Calculated properties

| Crystal | Symmetry | System | Theory | Remark | Result |
|---|---|---|---|---|---|
| hydroxylated monoclinic HfO2(-111), with 2.3 terminal OH and 2.3 bridging OH per nm² | - | C atom (in C8H8O2Ru; bonded to H, 2 C and Ru; one of 4 alike) of the adsorbed product of the step Ru(chd)(CO)3 → Ru(chd)(CO)2* + CO (chd = 1,3-cyclohexadiene), coverage 0.76 per nm² | PBEsol ΔSCF on r2SCAN+rVV10 geometries | not checked against measurements; the product may have lower forms | core-level C 1s binding-energy shift (relative to C bonded to H, 2 C and Ru in gaseous Ru(chd)(CO)3, C-C 1.43 to 1.51 Å, C-Ru 2.22 Å) -0.86 eV |
| Pca2_1 ZrO2:Mg with 3.12% Mg on the cation sublattice and 1.56% compensating plus 1.56% uncompensated V_O on the O sublattice | - | unstressed, one Zr31MgO62 SQS, uniform polarization inversion, polar → tetragonal → reversed polar | DFT (r2SCAN) | not checked against measurements | polarisation switching barrier 37.6 meV per formula unit; ΔE between final and initial polarization states, E_final − E_initial, with dopants kept on their original sites 16.2 meV per formula unit; c-axis spontaneous polarization, half the polarization change on switching 47.5 μC/cm² |
| alpha-alumina | R-3c, No. 167 | nickel at an interstitial site, N↑ − N↓ equivalent to 1 μB at q = -1 and 0 μB at q = -2 | HISS | one charge is never the lowest (negative U); such values missed their lab check | reorganization energy in charge state -1, from the optimized geometry of charge state -2 1.89 eV; reorganization energy in charge state -2, from the optimized geometry of charge state -1 2.44 eV |
| hydrogen at the Σ13 (510)[001] symmetric tilt boundary of body-centered cubic W | - | ground-state interstitial site, Γ = 1/0.77 atoms/nm² | DFT (r2SCAN) | this method missed its lab check | segregation energy with respect to the interstitial solute in bulk W (negative if bound) -1.24 eV |
| the reaction Me-amd* → CH3NC(CH2)NCH3* + H* on Al/Cu-terminated θ-CuAl2(101) | - | Me-amd: N,N'-dimethylacetamidinate | harmonic transition-state theory on optB88-vdW//rev-vdW-DF2 | the same calculation in rev-vdW-DF2 missed its lab check on barriers | log10 k_f(200 °C) in s⁻¹ -0.2; log10 k_f(300 °C) in s⁻¹ 1.9; log10 k_f(400 °C) in s⁻¹ 3.5; base-10 logarithm of the per-site reverse rate constant in s⁻¹ at 300 °C and unit coverages 5.9 |
| H loss from adsorbed CH3CH2OH to give CH3CH2O* and H* on Rh(111) after preadsorption of 1.9 C5H5 per nm² | - | supercell area of 1.57 nm² | RPBE//rev-vdW-DF2 | the reactant is unbound in this method, so this means little | forward activation barrier from the adsorbed reactant 0.83 eV |
| hydroxylated α-cristobalite SiO2(101) (single silanols, 4.9 OH/nm²) | - | band of the O-H stretch of OH bonded to Si (the higher in wavenumber of 2 such; one mode per cell) at the reacting site after the step O-SiMe3* + Si2Cl6 → O-Si(SiCl3)Cl2* + SiMe3Cl (earlier: SiMe3(NMe2) binds at O-H and loses NMe2 as HNMe2; SiCl3 = trichlorosilyl), 1.6 nm² surface cell | DFT-PBEsol | the product may have lower forms | average length of the stretching bonds 0.974 Å |
| monoclinic ZrO2 | P21/c | C on O's site next to Hf on Zr's site, charge -1, spin 1/2, on the O site with 4 Zr at a mean 2.21 Å, about C1 symmetry, nucleus: C with 3 Zr at 2.17 to 2.27 Å and 1 Hf at 2.23 Å, part of the defect and with the most spin | hybrid DFT (HSE06) | this charge is never the stable one | A_iso(¹³C) 22.8 MHz; ¹³C anisotropic hyperfine parameter b (A∥ = a + 2b) 58.3 MHz; atomic spin population (Voronoi partitioning) 0.695 electrons; atomic s spin population ρ_s (PAW sphere) 0.015 electrons; l = 1 component of the spin population in the atom's PAW sphere 0.339 electrons |